Task: estimate the r2SCAN on r2SCAN+rVV10 geometries result for the adsorbed product of the step O-GaEt2* + H2O → O-GaEt(OH)* + C2H6 (earlier: GaEt3 binds at O-H and loses Et as C2H6) on hydroxylated m-HfO$_2$(-111) with terminal and bridging OH coverages of 2.3 and 2.3 nm⁻² (at a coverage of 0.76/nm²) (remark: the product may have lower forms).
Answer: adsorbate-induced vacuum level shift relative to the adsorbate-free surface -0.44 eV

Task: estimate the r2SCAN on r2SCAN+rVV10 geometries result for reacted O2 (turned into HO2 (with H from the slab, on C)) on α-cristobalite SiO$_2$(101) surface with 4.9 OCH$_3$ groups per nm² (at a coverage of 0.61/nm²) (remark: other products may be lower).
Answer: adsorbate-induced vacuum level shift relative to the adsorbate-free surface 0.27 eV

Task: estimate the r2SCAN on r2SCAN+rVV10 geometries result for reacted H2O2 (split into 2 × OH (on Si)) on clean β-Si$_3$N$_4$(0001) surface (at a coverage of 0.67/nm²) (remark: the surface is metastable, as it has a lower form; other products may be lower).
Answer: adsorbate-induced vacuum level shift relative to the adsorbate-free surface 0.40 eV